Calculated properties

Crystal & System & Functional & Remark & Core-level Si 2p binding-energy shift (relative to the same atom without the defect) [eV] \\
\hline
(001)Si/SiO2 structure & Si atom (bonded to 1 F at 1.59 Å, 1 O at 1.62 Å and 2 Si at 2.32 to 2.33 Å; bonded to the added F; 1.3 Å into the Si from the interface) at a Si dangling bond (backed by two Si and one O) with added F (charge 0; 0.7 Å into the Si from the interface) in a stack & r2SCAN ΔSCF on HSE06 geometries & atoms' shifts narrowly missed their lab check; one small model of the interface; the frozen core made Si's shifts 12% too large in test molecules & 0.83 \\